First-principles data

Task: estimate the DD-RSH-CAM+SOC result for MgHg2PbTe4 (I-4, #82) (keeping the CdHg2MgTe4 lattice).
Answer: computed Eg (direct) 1.873 eV

Q: What does LDA give for MgZn2SeTe2 (P3m1)?
A: The elastic stiffness c13 is 33.73 GPa, the elastic stiffness c33 is 97.73 GPa, the elastic stiffness c44 is 16.95 GPa, the Voigt-Reuss-Hill Poisson ratio ν_VRH is 0.325, the longitudinal sound speed in the polycrystalline material is 3.961 km/s and the polycrystalline transverse sound velocity is 2.016 km/s.

Task: estimate the HSE06 result for fergusonite lutetium tantalate (C2/c, #15) ((001) in-plane biaxial strain of -0.8%).
Answer: computed Eg (direct) 5.832 eV

Q: What does EV93 give for CaK2Cl4 (C2/m, #12)?
A: The computed Eg (direct) is 5.809 eV.

Q: What does r2SCAN give for In3Li (Pm-3m) (remark: doubtful: two programs disagree under PBEsol)?
A: The resistivity ρ at 300 K is 9.2 uOhm cm.

Task: estimate the PBEsol result for GaAlIn2Te4 (I-42m, #121) (remark: without LO-TO splitting).
Answer: top zone-centre optical mode 303 cm^-1

Task: estimate the r2SCAN result for Mo6NbTa (P4/mmm, #123) ((100) in-plane biaxial strain of -1%).
Answer: D(E) averaged from about 0.2 eV below to about 0.2 eV above EF 0.458 states/eV per atom, strain energy 4.151 meV/atom and average in-plane normal stress (+ tensile, − compressive) -4.217 GPa

Q: What does r2SCAN give for rutile-type ruthenium(IV) oxide ((110) in-plane biaxial strain of +3%)?
A: The D(E) averaged from about 0.2 eV below to about 0.2 eV above EF is 0.529 states/eV per atom, the strain energy is 37.50 meV/atom and the average in-plane normal stress (+ tensile, − compressive) is 18.12 GPa.

Q: What does r2SCAN give for PbNiRuCd (F-43m, #216)?
A: The computed band gap Eg is 0.00 eV.

Q: What does r²SCAN+D3(BJ) give for SrMgC2O6 (R-3)?
A: The lowest zone-center optical phonon frequency (negative if imaginary) is 84.92 cm^-1, the mean electronic dielectric constant ε∞ is 2.624, the long-wavelength refractive index n∞ averaged over polarisation directions is 1.620 and the birefringence Δn (ne − no) is -0.167.

Q: What does r2SCAN give for Pt2ScYMg (I-4m2, #119)?
A: The D(E) averaged from about 0.2 eV below to about 0.2 eV above EF is 0.670 states/eV per atom.

Q: What does GFN1-xTB (tight binding) give for Sn2Si3 (Cm, #8)?
A: The mean atomic volume is 24.6 Å^3/atom.

Task: estimate the HSE06+D3(BJ) result for Ge3S4Se2 (P3m1, #156).
Answer: enthalpy of formation -0.32 eV/atom

Task: estimate the LDA result for WNb3O8 (Pm-3m, #221) (uniaxial strain ε = +2.4% along [111]).
Answer: mean atomic volume 9.9 Å^3/atom

Task: estimate the MACE-MPA-0 (machine-learned potential) result for NbW3 (P4/mmm).
Answer: elastic stiffness c44 101.0 GPa, Voigt-Reuss-Hill Poisson ratio ν_VRH 0.330, longitudinal sound speed in the polycrystalline material 5.480 km/s, polycrystalline transverse sound velocity 2.761 km/s and Debye temperature derived from elastic moduli 361.8 K

Task: estimate the rev-vdW-DF2 result for PdNi3Fe2 (P4/mmm, #123).
Answer: D(E) averaged from about 0.2 eV below to about 0.2 eV above EF 0.918 states/eV per atom, spin polarisation near the Fermi level -53.67 % and maximum atom-resolved spin moment 2.608 Bohr magnetons

Q: What does HSE06 give for GaTaZr (Imma, #74) (remark: without LO-TO splitting)?
A: The top zone-centre optical mode is 281 cm^-1.

Task: estimate the HSE06 result for AgTiZr (P4/mmm, #123).
Answer: mean atomic volume 19.2 Å^3/atom

Q: What does PBEsol give for WNbZrSnS8 (P-1)?
A: The lowest zone-center optical phonon frequency (negative if imaginary) is 47.48 cm^-1.

Task: estimate the r2SCAN result for AuGaTe2 (I-42d) (on the lattice of AuAlTe2) (remark: without LO-TO splitting).
Answer: top zone-centre optical mode 199 cm^-1

Q: What does HSE12s give for rhombohedral Sb (R-3m) (+1.5% biaxial strain in the (10-10) plane)?
A: The D(E) averaged from about 0.2 eV below to about 0.2 eV above EF is 0.052 states/eV per atom, the strain energy is 2.495 meV/atom and the average in-plane normal stress (+ tensile, − compressive) is 0.892 GPa.

Q: What does HSE12 give for Hg3Cd3Se2Te2S2 (Cm, #8)?
A: The computed band gap Eg is 0.93 eV.

Q: What does CHGNet 0.3.0 (machine-learned potential) give for GaInBa6O10 (I-42m, #121) ((001) in-plane biaxial strain of +3%) (remark: without LO-TO splitting)?
A: The top zone-centre optical mode is 556 cm^-1.

Task: estimate the r2SCAN result for Ba2Cu3AgO4 (C2/m) (at 4.5 GPa).
Answer: lowest zone-center optical phonon frequency (negative if imaginary) 18.56 cm^-1